crystal, symmetry, system, theory, density of states within about 0.4 eV of the Fermi level [states/eV per atom]
Chevrel phase CaMo6S8, -, "Se on the S site (next to 1 Ca and 3 Mo), site fraction 1/16", HSE06, 0.408
Y2IrNiAl, Imm2, "Pd on the Ir site, x_Pd = 16.7%", HSE12s, 0.579